Q: What does r2SCAN give for Cl-for-Al substitution at the Σ7 [-111] (321) symmetrical tilt GB of NiAl (CsCl prototype) (1.09 solute atoms/nm²) (remark: not checked against measurements)?
A: The energy of segregation from the same kind of site in bulk NiAl to the most stable site (negative if bound) is -1.68 eV.